Computed values

formula & space group & case & functional & remark & result \\
\hline
ordered Mg$_{0.5}$Cd$_{0.5}$S$_{0.5}$Se$_{0.5}$ (110) & P4/mmm, No. 123 & 8.2 Å thick & HSE06 & - & conduction band minimum below the vacuum level 4.56 eV \\
intermetallic TiNbMo & P3m1, No. 156 & - & r2SCAN+D3(BJ)-ATM+SOC & doubtful: it includes the strain energy of another functional's geometry & enthalpy of formation -0.07 eV atom⁻¹ \\